Within r²SCAN+rVV10, Tl2Pb2S3 (C2/m, monoclinic) (+1% biaxial strain parallel to (001)) is found to have an energy relative to the unstrained cell of 1.154 meV/atom and a mean in-plane stress, positive in tension of 0.678 GPa.